Calculated properties

the Mg-Zr-Pt compound MgZr3Pt2 [#123] was studied in r2SCAN meta-GGA, where its D_calc equals 9.840 g/cm³, its avg. NN distance r_NN equals 2.910 Å, its a-axis length equals 3.545 Å, its unit-cell edge length c equals 9.243 Å and its mean first-shell distance ⟨R⟩ for the Zr site equals 3.114 Å. Within PET-OMat-S (machine-learned potential), Co3Ti2Si (cobalt titanium silicide) [#164] is found to have a ΔH_f of -0.5 eV/atom. Within DFT (PBEsol), beta-lithium orthotantalate ([100] axis strained uniaxially by -3%) (remark: doubtful) is found to have a direction-averaged hole mass m_h (harmonic mean) of 1.827 m_0. the V-Fe-Pt compound VFe2Pt2 [#12] ([010] axis strained uniaxially by -1%) was studied in DFT (PBEsol) (remark: doubtful), where its a-axis length equals 8.363 Å, its b equals 3.691 Å, its unit-cell edge length c equals 5.954 Å, its D_calc equals 14.00 g/cm³, its avg. NN distance r_NN equals 2.606 Å and its distance from iron to the closest atom in its first coordination shell equals 2.609 Å. Within DFT (PBEsol), Ba3La4O9 [R3] is found to have an a-axis length of 6.302 Å, a unit-cell edge length c of 26.83 Å, a D_calc of 6.000 g/cm³ and an avg. NN distance r_NN of 2.388 Å. Be2Si2P3Sb [C2] was studied in DFT (PBEsol), where its volume equals 18 Å³ per atom. NaLi2MoO4 (sodium lithium molybdenum oxide) [#121] was studied in PET-OMat-S (machine-learned potential) (remark: doubtful: it relaxed to a cell whose proportions differ from the given one's by over 8%; without LO-TO splitting), where its maximum zone-center phonon frequency (no LO-TO splitting) equals 741 1/cm. Within r2SCAN meta-GGA, Ge2Bi2Te5 [#1] (61% unlike-species pairs, P1 ordering) is found to have a volume of 33 Å³ per atom. Hf2Zr2NbS10 (hafnium zirconium niobium sulfide) [#156] was studied in r2SCAN+D3(BJ), where its a-axis length equals 3.593 Å, its unit-cell edge length c equals 29.24 Å, its D_calc equals 4.841 g/cm³, its avg. NN distance r_NN equals 2.533 Å, its distance from niobium to the closest atom in its first coordination shell equals 2.518 Å and its maximum first-shell bond length around niobium equals 2.518 Å. VN [I4/mmm] was studied in DFT (PBEsol) (remark: doubtful: the cell isn't fully relaxed), where its density of states within about 0.4 eV of the Fermi energy equals 0.823 states/eV per atom. Within DFT (PBEsol), GaAlPAs [#156] (ε_biax = +3% in the (0001) plane) is found to have a m_e* of 0.08 m_0. Cu3AsSeS3 [#38] was studied in HSE06 hybrid DFT (remark: doubtful: it includes the strain energy of another functional's geometry), where its ΔH_f equals -0.3 eV/atom.